Simulation summary

Li3TaO4 (I4/mmm)
functional: r2SCAN+rVV10
D_calc: 6.28 g/cm3
atomization energy per atom: 5.76 eV/atom

Ra5Cl2F8 (#160)
functional: r2SCAN
D_calc: 6.54 g/cm3
ΔE vs. competing phases: 68 meV atom⁻¹
atomization energy per atom: 4.90 eV/atom